Within transition-state theory on rev-vdW-DF2//r2SCAN+rVV10 (no better than guessing on published processes), the initial uptake of MoCl5 after the inhibitor acetylacetone (enol) (100 Pa; a full layer wherever it stays) on wurtzite CoO(0001) with 5.7 bridging OH per nm² (a model of cobalt's native oxide) versus amorphous SiO2 with 4.1 OH per nm² (precursor partial pressure 10 Pa) (remark: this method missed its lab check on sticking probabilities; first steps on ideal surfaces, not a film's selectivity; one patch of a glass that a learned potential made; the slab has a lower form; this approach missed its lab check on selectivity; this method nearly closes the oxide's gap; uptake on SiO2 may be too low; uptake on oxidised Co may be too high) is found to have a decimal log of the ratio of uptake rates on oxidized Co and on SiO2 at 250 °C of 2.0.
Within rev-vdW-DF2, the band of the symmetric N-H stretch of NH2 bonded to Si (one mode per cell) at the reacting site after the step NH3(g) → NH2* + H* (at the two atoms of one dimer (bare Si and bare Si)) on bare silicon (001) surface with a 2×1 reconstruction (simulation cell of 2.4 nm²) (remark: not checked against measurements; the product may have lower forms) is found to have an infrared band strength per cell for out-of-plane polarisation of 4.5 km/mol.
Antisite disorder in TiSi2 (Fddd) (long-range order parameter 0.89, where 1 is ordered and 0 random) was studied in PBEsol, where its electronic density of states at the Fermi energy, N(E_F) equals 0.44 states/(eV atom) and its per-atom energy increase over the pristine crystal equals 0.109 eV per atom.
cyclo[C(C)CCHCHCH] adsorbed on Ir(211) was studied in rev-vdW-DF2 (remark: this method missed its lab check), where its energy of formation from CH4(g) and H2(g) equals 5.69 eV.
Within transition-state theory on optB88-vdW//r2SCAN+rVV10, the reaction [C5H7O2]* + HfI4 → I* + [C5H7O2]HfI3* at a full inhibitor layer of acetylacetone (enol) (bound by Hacac → C5H7O2* + ½ H2; 2.7 per nm²) on clean Cu(111) surface (1.48 nm² surface unit cell, gas-phase pressure of 10 Pa) (remark: not checked against measurements; a product has no bond to the surface, and might desorb; from a constrained structure, not a true saddle; the top may be a constrained point on the way into the layer; with estimated vibrations) is found to have a log10 of the reverse rate constant in s⁻¹ at 250 °C of -14.8.
Within PBEsol, perovskite SrTiO3 with 4 Sr replaced by Ba in a supercell of 8 formula units (one quasi-random cell, (001) film clamped to the lattice of SrMoO3, space group Cc, pseudocubic axes a ≤ b, single domain at 0 K and fixed strain) (remark: the same calculation in r2SCAN+rVV10 missed its lab check; for one orientation of the dopants; seems to include a switch that may be irreversible; the cell is polar, so this may be a frozen ferroelectric's response; omits the quantum motion that keeps real SrTiO3 non-polar) is found to have a ΔD/(ε_0 ΔE) normal to the film between E = ±1 MV/cm of 248, an out-of-plane induced polarization at 1 MV/cm (stiffer sense) of 9.54 μC/cm2 and an energy-storage density W at 1 MV/cm normal to the film in the stiffer sense of 3.92 J/cm³.
Within r2SCAN+rVV10, a free-standing (001) film of 10 cation layers cut from rutile (P42/mnm) TiO2 (at +2% biaxial strain, bare) (remark: not checked against measurements) is found to have a mean bond length in cation plane 7 from the higher-E_vac surface of 1.942 Å, a mean bond length in cation plane 8 from the higher-E_vac surface of 1.927 Å, a mean bond length in cation plane 9 from the higher-E_vac surface of 1.936 Å and a mean bond length in cation plane 10 from the higher-E_vac surface of 1.825 Å.
Zn-site Be at the (111) ISF in cubic ZnSe (F-43m, #216) (defect charge of 0) was studied in PBEsol on r2SCAN geometries (remark: not checked against measurements), where its segregation energy at the site closest to the fault plane (negative = bound) equals 0.013 eV and its minimum segregation energy among sites near the fault, negative if attractive equals -0.003 eV.
an unsupported 5-cation-layer ZrO2 (111) slab cleaved from the monoclinic P21/c phase (peroxide-type oxygen adsorption on both sides, 4 O per side per 49 Å² cell) was studied in r2SCAN+rVV10 (remark: not checked against measurements), where its layer-averaged cation Bader charge (cation layer 1 from the surface, mean of top and bottom) equals 2.65 e, its layer-averaged cation Bader charge (cation layer 2 from the surface, mean of top and bottom) equals 2.67 e and its layer-averaged cation Bader charge (cation layer 3 from the surface, mean of top and bottom) equals 2.68 e.
A surface Ru atom (bonded to H and 9 Ru, and to C of the adsorbate; 0.1 Å above the adsorbate-free surface's top heavy atom) beside reacted Hf(MeCp)2Me(OMe) (split into C13H17HfO (on Ru) and CH3 (on Ru)) on clean Ru(0001) surface (at a coverage of 0.63/nm²) was studied in r2SCAN on r2SCAN+rVV10 geometries (remark: other products may be lower), where its Bader atomic charge q(Ru) in the electronic ground state equals -0.02 e and its Bader charge of Ru with the core hole (hole charge included) equals -0.28 e.
rocksalt MgO with 2 Mg replaced by Be in a supercell of 16 formula units (lowest arrangement found, stress-free, space group Cc, pseudocubic axes a ≤ b ≤ c) was studied in r2SCAN+rVV10 (remark: not checked against measurements; includes local shifts around the defects), where its average polar shift of Mg in the a direction equals 0.033 Å, its avg. Mg polar shift ∥ b equals 0.000 Å, its mean Mg polar displacement ⟨u_c⟩ equals 0.040 Å and its P_ionic from formal oxidation states equals 19.9 μC/cm2.
Within r2SCAN+rVV10 on rescaled r2SCAN geometries, H bound to the C vacancy in trigonal Ta2C (P-3m1, #164) (H in 6-fold Ta coordination) (remark: not checked against measurements) is found to have a ZPE-uncorrected E_bind(H_i–vacancy) with attraction taken as positive of 0.47 eV and a vacancy trap binding energy for the hydrogen interstitial (attraction positive, r2SCAN ZPVE included) of 0.59 eV.
Within r2SCAN+rVV10, an isolated O atom on a free-standing pristine graphene sheet (at the top of the permeation barrier) (remark: bonds of the sheet break open) is found to have a harmonic frequency of the adsorbate's highest mode (frozen substrate) of 1544 cm^-1, a 2nd largest harmonic wavenumber from the guest-only partial Hessian (sheet frozen) of 447 cm^-1 and a harmonic wavenumber of the guest with the sheet held still (3rd highest mode, negative if imaginary) of -460 cm-1.
Hf0.5Zr0.5O2 in the tetragonal P42/nmc structure with Y replacing 6.25% of the cations, charge-balanced by vacancies on 1.56% of the O sites (coherent with the (001) plane of the polar phase at -2% biaxial strain, in its own most stable orientation, one SQS supercell (Hf15Zr15Y2O63)) was studied in PBEsol (remark: the same calculation in r2SCAN+rVV10 missed its lab check), where its energy above the polar Pca2_1 film equals 7.7 meV per formula unit.
Pd on Al's site in wurtzite AlN (P63mc) (with the pure elements as reservoirs) was studied in r2SCAN with HSE06 band edges (remark: not checked against measurements), where its ΔH_f (E_F = E_VBM + E_g/2) equals 7.34 eV and its thermodynamically stable charge state at E_F = E_VBM + E_g/2 equals -1 e.
Within ωB97M-V//ωB97X-D3(BJ), gaseous RhBr(CO) (name: bromo(carbonyl)rhodium) (remark: not checked against measurements) is found to have a first vertical ionization energy of 9.16 eV, an adiabatic ionization energy (AIE) of 8.93 eV, a vertical electron affinity (VEA) of 2.64 eV, an adiabatic electron affinity (AEA) of 2.79 eV and a vertical detachment energy (VDE) of the anion of 2.99 eV.
A Zn atom (bonded to 4 O; 2.89 Å from the defect) at interstitial H (charge -1; as a hydroxyl; nearest metals Ga at 2.2 Å, In at 2.6 Å, In at 2.6 Å, Zn at 2.9 Å and In at 3.4 Å) in melt-quenched amorphous InGaZnO4 (quench rate 270 K/ps) was studied in r2SCAN (remark: such values missed their lab check; a learned potential made the glass; it may ionize in a larger cell; metals trap two of the electrons, and in HSE06 such forms are almost never as stable as charge +1), where its ⁶⁷Zn NQCC (C_Q) equals -12.6 MHz and its quadrupolar asymmetry parameter η_Q equals 0.65.
Within RPBE//rev-vdW-DF2, the reaction SiH3SiH2* → SiH3* + SiH2* on Mo(111) is found to have a forward barrier E_a,fwd, referenced to the adsorbed reactant of 0.20 eV.
Boron at the silicon position (B_Si) in alpha-quartz SiO2 (energetically preferred configuration in each charge state) was studied in r2SCAN (remark: not checked against measurements), where its relaxation volume in charge state 0 equals -5.6 Å^3.
the gas-phase reaction MnCp(CO)2(PF3) → MnCp(CO)(PF3) + CO was studied in CCSD(T)//PBE0-D3(BJ) (remark: a ground state's spin is unsure), where its ΔH_diss(298 K) of the bond equals 239.1 kJ/mol.
Within rev-vdW-DF2, the band of the umbrella of SiH3 bonded to Si (one mode per cell) at the reacting site after the step Si2H6(g) → Si2H5* + H* (at two bonded surface atoms (bare Ge and bare Ge)) on otherwise H-covered Ge(110) (1.4 nm² cell) (remark: not checked against measurements; the product may have lower forms) is found to have an infrared band strength per cell for out-of-plane polarisation of 28 km/mol.
breakdown of Ti(NH3)Br3 already adsorbed on N/Ti-terminated TiN(100) into TiBr3* and NH3* was studied in harmonic transition-state theory on RPBE//rev-vdW-DF2, where its log10 of the forward rate constant in s⁻¹ at 200 °C equals 6.3, its log10 of the forward rate constant in s⁻¹ at 300 °C equals 7.5 and its log10 of the forward rate constant in s⁻¹ at 400 °C equals 8.3.
Within PBEsol on r2SCAN geometries, vacancy-mediated platinum diffusion in cubic NiAl (Pm-3m, #221) (substituting for Al, as a complex with a vacant Al site) (remark: the same calculation in r2SCAN missed its lab check; an upper bound) is found to have an extrinsic diffusion activation energy (fixed vacancy concentration) of 1.96 eV.
Within r2SCAN with HSE06 band edges, lead at the carbon position (Pb_C) in zinc-blende SiC (atoms exchanged with reservoirs of the pure elements) (remark: not converged with the cell's size; not checked against measurements) is found to have a ΔH_f (E_F = E_VBM + E_g/2) of 9.64 eV and a thermodynamically stable charge state at E_F = E_VBM + E_g/2 of 1 e.